| Compound | Symmetry | Method | Density of states within about 0.2 eV of the Fermi energy [states/eV per atom] |
|---|---|---|---|
| Sc2InSe | P63/mmc | DFT (r2SCAN) | 0.575 |